DFT results

1. B20 FeGe (space group P213), at 300 K: r²SCAN third-order anharmonic force in classically sampled thermal configurations as a percent of the harmonic force 19, percentage share of four-phonon interactions in the scattering of heat-conducting phonons 5, wave-like tunneling share of κL in percent 4